DFT results

| crystal | space group | case | theory | remark | energy of formation [eV] |
|---|---|---|---|---|---|
| HfSc2SrGe2 | No. 107 | neutral scandium on the strontium site, 30-atom cell, from the pure elements | PET-OMat-S (machine-learned potential) | - | -0.16 |
| Al2NP | No. 156 | neutral phosphorus on the aluminum site (3-fold site), 36-atom cell, from the pure elements | LDA | doubtful: it includes the strain energy of another functional's geometry | 2.96 |